First-principles data

crystal & method & calculated density [g/cm^3] & decomposition energy (negative if stable) [meV/atom] & cohesive energy (E$_{coh}$) [eV/atom] & D(E$_{F}$) [per eV per atom] \\
\hline
anti-ThCr2Si2-type BiGd$_{2}$O$_{2}$ & r2SCAN+rVV10 & 9.00 & -104 & 6.28 & 0.12 \\